Simulation summary

kyawthuite (BiSbO4), +2% equibiaxial strain in (001) | PBEsol | longest center-to-vertex distance in the Bi coordination polyhedron: 2.314 Å | strain along the (001) plane normal: -2.158 %
Bi2Sb2Se3Te3 (Pm), -1.5% biaxial strain in the (001) plane | PBE+D3(BJ) | longest center-to-vertex distance in the Bi coordination polyhedron: 3.150 Å | strain along the (001) plane normal: 1.671 %
KBiHf2O6 (#38), +0.8% equibiaxial strain in (001) | PBE | longest center-to-vertex distance in the Bi coordination polyhedron: 2.467 Å | strain along the (001) plane normal: -0.660 %
monoclinic BaBiO3 (#12), -0.5% strain applied along the [010] axis | r2SCAN | longest center-to-vertex distance in the Bi coordination polyhedron: 2.305 Å | ⟨ε_⊥⟩: 0.139 %
Bi4PO4I (C2/m), +2% biaxial strain in the (010) plane | PBEsol | longest center-to-vertex distance in the Bi coordination polyhedron: 2.438 Å | strain along the (010) plane normal: -1.167 %
MnBiS2Cl (#12), +2% equibiaxial strain in (001) | PBEsol | longest center-to-vertex distance in the Bi coordination polyhedron: 2.962 Å | strain along the (001) plane normal: -1.503 %
AgInBi2 (#71), +1% equibiaxial strain in (001) | PBE | longest center-to-vertex distance in the Bi coordination polyhedron: 3.576 Å | strain along the (001) plane normal: -1.427 %
In3GaSbBi3 (#25), -0.5% strain applied along the [100] axis | PBEsol | longest center-to-vertex distance in the Bi coordination polyhedron: 3.133 Å | ⟨ε_⊥⟩: 0.220 %
In5GaSbBi5 (#25), +1% strain applied along the [010] axis | PBE+D3(BJ) | longest center-to-vertex distance in the Bi coordination polyhedron: 3.141 Å | ⟨ε_⊥⟩: -0.384 %
Ta2Nb2AsBi3 (#5), -1% equibiaxial strain in (001) | LDA | longest center-to-vertex distance in the Bi coordination polyhedron: 2.879 Å | strain along the (001) plane normal: 0.432 %
Bi4Sb2Te9 (#12), +3% equibiaxial strain in (001) | PBE+D3(BJ) | longest center-to-vertex distance in the Bi coordination polyhedron: 3.269 Å | strain along the (001) plane normal: -3.344 %
Bi-IV | PBE | longest center-to-vertex distance in the Bi coordination polyhedron: 3.796 Å
Bi3V3N8 (#6), -1.2% strain applied along the [100] axis | PBE | longest center-to-vertex distance in the Bi coordination polyhedron: 2.310 Å | ⟨ε_⊥⟩: 0.153 %
Ba2Bi2O5 (#14), +2.4% equibiaxial strain in (001) | r2SCAN | longest center-to-vertex distance in the Bi coordination polyhedron: 2.425 Å | strain along the (001) plane normal: -2.127 %
K2AgBi (Cmcm), +0.75% uniaxial strain along [100] | PBE | longest center-to-vertex distance in the Bi coordination polyhedron: 2.820 Å | ⟨ε_⊥⟩: -0.105 %
Bi2Se3 (#62), +2% equibiaxial strain in (100) | PBE+D3(BJ) | longest center-to-vertex distance in the Bi coordination polyhedron: 3.439 Å | strain along the (100) plane normal: -1.760 %
BiSb3SeTe5 (Imm2), +1.5% biaxial strain in the (001) plane | PBEsol | longest center-to-vertex distance in the Bi coordination polyhedron: 3.170 Å | strain along the (001) plane normal: -1.522 %
Ga6SbBi5 (#8), -1.5% strain applied along the [010] axis | PBEsol | longest center-to-vertex distance in the Bi coordination polyhedron: 2.745 Å | ⟨ε_⊥⟩: 0.413 %
β-BiI (C2/m), +4.5% biaxial strain in the (001) plane | PBE+D3(BJ) | longest center-to-vertex distance in the Bi coordination polyhedron: 3.155 Å | strain along the (001) plane normal: -2.888 %
BiPO4 (#63), +2.25% equibiaxial strain in (010) | PBEsol | longest center-to-vertex distance in the Bi coordination polyhedron: 2.664 Å | strain along the (010) plane normal: -1.062 %
Bi2Sb2P3I3 (Cm), +0.5% biaxial strain in the (001) plane | PBE+D3(BJ) | longest center-to-vertex distance in the Bi coordination polyhedron: 2.677 Å | strain along the (001) plane normal: -0.640 %
Ba2ZnBiSb (Ima2) | PBE | longest center-to-vertex distance in the Bi coordination polyhedron: 2.887 Å
ordered Mg0.5Zn0.5Bi2O6 (#6), +1.6% equibiaxial strain in (001) | PBEsol | longest center-to-vertex distance in the Bi coordination polyhedron: 2.194 Å | strain along the (001) plane normal: -1.116 %
Bi2Al4O9 (#55), +2% strain applied along the [010] axis | PBE | longest center-to-vertex distance in the Bi coordination polyhedron: 2.455 Å | ⟨ε_⊥⟩: -0.541 %